Calculated properties

According to r2SCAN, ScNiAl (P-62m) has a bulk modulus of 117 GPa.

According to r2SCAN, strontium palladium antimonide (SrPd2Sb) (Pnma) has a ΔH_f of -0.8 eV atom⁻¹.

According to r2SCAN, yttrium bismuth oxide (Y3BiO6) (R-3) has a crystal density of 6.11 g/cm³, a decomposition energy ΔE_d (compound minus competing phases) of 90 meV per atom and a cohesion energy of 6.31 eV atom⁻¹.

At the r2SCAN level, the (110) surface of intermetallic Co2TaAl (Fm-3m) shows a vacuum work function of 4.6 eV.

According to r2SCAN, the (011) surface of samarium tungsten silicide (Sm2W3Si4) (P2_1/c) has a specific surface energy of 1.7 J/m².

According to r2SCAN, BiAl(BO3)2 (R-3) has a volume of 10 Å3/atom.

According to r2SCAN, Ba1 O8 P2 Zn2 (P2_1/c) has a bulk modulus of 62 GPa.

At the r2SCAN+rVV10 level, neodymium iron phosphide (NdFe4P12) (Im-3) shows a shear modulus of 131 GPa and a modulus of elasticity of 313 GPa.

As measured, ZnGa2S4 (phase not stated) has a density of 3.8 g/cm³ (defect chalcopyrite structure uncertain). According to HSE06, ZnGa2S4 (P-42m) has a computed smallest direct gap of 3.14 eV, a crystal density of 3.76 g/cm³ and a decomposition energy ΔE_d (compound minus competing phases) of 10 meV per atom.

At the r2SCAN level, the (01-11) surface of TiMnAs2 (P-3m1) shows a vacuum work function of 4.2 eV.

According to r2SCAN, Ti3Zn3C (Fd-3m) has a shear modulus of 99 GPa and a modulus of elasticity of 240 GPa.

According to r2SCAN, Er3GaS6 (Pnnm) has a ΔH_f of -2.0 eV atom⁻¹.

According to r2SCAN+rVV10, the (11-22) surface of CdS (P63mc) has a specific surface energy of 0.7 J/m².

According to r2SCAN+U, lithium nickel tin oxide (Li4Ni3Sn5O16) (P1) (remark: the crystal is unstable) has a reaction energy for O2 evolution of -0.54 eV per molecule.

At the r2SCAN level, BaGa4Se7 (Pc) shows a total magnetic moment per atom of 0.0 μB per atom.

According to HSE06, magnesium beryllium telluride (MgBe2Te3) (Cmc2_1) has a computed smallest direct gap of 3.36 eV and a computed band-gap energy (incl. SOC) of 2.86 eV.